Compound, Space group, Theory, Result
La3Rh4Ga4, C2/m, DFT-r2SCAN, Bader volume averaged over La sites 22.2 Å^3; Bader volume averaged over Rh sites 23.6 Å^3; Bader volume averaged over Ga sites 17.3 Å^3
CsInHfF6, P312, DFT-HSE06, calculated smallest direct gap 5.08 eV; bandgap calculated with spin–orbit coupling (SOC) 4.85 eV; calculated lowest direct energy gap with spin–orbit effects 5.06 eV
BaHg, Pm-3m, DFT-r2SCAN, electronic density of states at the Fermi level N(E_F) 0.69 per eV per atom
Ba3In2Al, P2_1/c, DFT-r2SCAN, electronic density of states at the Fermi level N(E_F) 0.60 per eV per atom
Y2Fe5Co12, R-3m, DFT-r2SCAN, net magnetization 1.73 Bohr magnetons per atom
AgUI6, P-31m, r2SCAN+rVV10, Bader volume averaged over Ag sites 19.8 Å^3; Bader volume averaged over U sites 20.2 Å^3; Bader volume averaged over I sites 46.4 Å^3
Ba2CaOsO6, Fm-3m, DFT-r2SCAN, highest NQR transition frequency for O 0.668 MHz
Ba3Sr8Ca3, C2/m, DFT-r2SCAN, slope of ln(magnetic moment) vs. ln(volume) -0.34; modulus of hydrostatic compression 11.2 GPa